DFT results

Gd2S3-type O3Y2 | DD-r²SCANH with spin-orbit coupling | offset of the lowest direct gap above the band gap computed with DD-r²SCANH: 0.00 eV
HgO7Sb2Sr in Imma, orthorhombic | DD-r²SCANH with spin-orbit coupling | offset of the lowest direct gap above the band gap computed with DD-r²SCANH: 0.41 eV
MgO3Si post-perovskite in Cmcm, orthorhombic | DD-r²SCANH | offset of the lowest direct gap above the band gap computed with DD-r²SCANH: 0.00 eV
ZnTiN2 in Pmc21 | DD-r²SCANH with spin-orbit coupling | offset of the lowest direct gap above the band gap computed with DD-r²SCANH: 0.43 eV
Al3O7V in R3m, rhombohedral | DD-r²SCANH | offset of the lowest direct gap above the band gap computed with DD-r²SCANH: 0.04 eV
Ba2ZnMoO6 in Pmc21 | DD-r²SCANH with spin-orbit coupling | offset of the lowest direct gap above the band gap computed with DD-r²SCANH: 0.08 eV
Sr2PbTiO6 in P21/c | DD-r²SCANH with spin-orbit coupling | offset of the lowest direct gap above the band gap computed with DD-r²SCANH: 0.22 eV
Al3N8P3 in P4332, cubic | DD-r²SCANH | offset of the lowest direct gap above the band gap computed with DD-r²SCANH: 0.00 eV
monazite-type CaO4Se | DD-r²SCANH with spin-orbit coupling | offset of the lowest direct gap above the band gap computed with DD-r²SCANH: 0.00 eV
Li4Si3(BF4)4F12 in I-43m | DD-r²SCANH | offset of the lowest direct gap above the band gap computed with DD-r²SCANH: 0.03 eV
BeGeO3 in R-3c, rhombohedral | DD-r²SCANH with spin-orbit coupling | offset of the lowest direct gap above the band gap computed with DD-r²SCANH: 0.00 eV
CaC2 in P2 | DD-r²SCANH | offset of the lowest direct gap above the band gap computed with DD-r²SCANH: 0.13 eV
AgGaSTe in Cc, monoclinic | DD-r²SCANH with spin-orbit coupling | offset of the lowest direct gap above the band gap computed with DD-r²SCANH: 0.00 eV
GaAlTeS in P63mc | DD-r²SCANH with spin-orbit coupling | offset of the lowest direct gap above the band gap computed with DD-r²SCANH: 0.40 eV
cubic spinel Ge3N4 | DD-r²SCANH with spin-orbit coupling | offset of the lowest direct gap above the band gap computed with DD-r²SCANH: 0.05 eV
NaNbO3 in I-42d, tetragonal | DD-r²SCANH with spin-orbit coupling | offset of the lowest direct gap above the band gap computed with DD-r²SCANH: 0.39 eV
Ag2O in Fd-3m, cubic | DD-r²SCANH with spin-orbit coupling | offset of the lowest direct gap above the band gap computed with DD-r²SCANH: 0.00 eV
fergusonite LuNbO4 | DD-r²SCANH with spin-orbit coupling | offset of the lowest direct gap above the band gap computed with DD-r²SCANH: 0.10 eV
AsLi3 in P63/mmc, hexagonal | DD-r²SCANH with spin-orbit coupling | offset of the lowest direct gap above the band gap computed with DD-r²SCANH: 1.42 eV
B14Se5 in Cm, monoclinic | DD-r²SCANH with spin-orbit coupling | offset of the lowest direct gap above the band gap computed with DD-r²SCANH: 0.20 eV
AlGeSe in R-3m, rhombohedral | DD-r²SCANH with spin-orbit coupling | offset of the lowest direct gap above the band gap computed with DD-r²SCANH: 0.14 eV
Al2Se4Zn in I-4, tetragonal | DD-r²SCANH with spin-orbit coupling | offset of the lowest direct gap above the band gap computed with DD-r²SCANH: 0.00 eV
Ag2O3Ti in Cmc21, orthorhombic | DD-r²SCANH with spin-orbit coupling | offset of the lowest direct gap above the band gap computed with DD-r²SCANH: 0.64 eV
Cs2Cu2SeTe7 in P21, monoclinic | DD-r²SCANH with spin-orbit coupling | offset of the lowest direct gap above the band gap computed with DD-r²SCANH: 0.00 eV